First-principles data

## thermal ALD of NiSi2 on Si-terminated NiSi2(111) from Ni(CH2CHCH2)2, then SiH3N(CH3)2, doses: 10 Pa for 2 s then 100 Pa for 10 s, with 5 s purges
a mean-field microkinetic model on r2SCAN+rVV10//rev-vdW-DF2 (worse than guessing on published processes) results
remark: this model missed its lab check; growth from the precursor alone may be false; the model has no sink for the precursor's carbon, so any that stays limits growth; saturation is unsure, as dense layers rebuild the surface; unlimited, CVD-like growth from an endless supply of gas, with solid C favoured; the amount may depend on the film's assumed reach; the cycles swing, perhaps falsely, and their mean is taken
net GPC (Ni, 200 °C): 33 atoms/nm²
net GPC (Si, 200 °C): 63 atoms/nm²

## thermal ALD of Ni2Si on Ni-terminated δ-Ni2Si(100) (axes b < a < c) from NiCp(NO), then Si2Cl6, then H2, doses: 10 Pa for 2 s then 100 Pa for 10 s then 100 Pa for 10 s, with 5 s purges
a mean-field microkinetic model on r2SCAN+rVV10//rev-vdW-DF2 (worse than guessing on published processes) results
remark: this model missed its lab check; the precursor already loosens a ligand as it lands; the model has no sink for the precursor's carbon, so any that stays limits growth; self-limited growth; the amount may depend on the film's assumed reach
net GPC (Ni, 200 °C): 3.5 atoms/nm²
net GPC (Si, 200 °C): 1.8 atoms/nm²

## thermal ALD of NiSi on Ni/Si-terminated NiSi(111) from NiCp(NO), then SiH4, doses: 10 Pa for 2 s then 100 Pa for 10 s, with 5 s purges
a mean-field microkinetic model on rev-vdW-DF2 (worse than guessing on published processes) results
remark: this model missed its lab check; the model has no sink for the precursor's carbon, so any that stays limits growth; saturation is unsure, as dense layers rebuild the surface; no growth of NiSi, with solid SiO2 favoured; that may be false, as this functional puts deposition too far uphill; not yet steady
net GPC (Ni, 300 °C): 0.0089 atoms/nm²
net GPC (Si, 300 °C): 0.018 atoms/nm²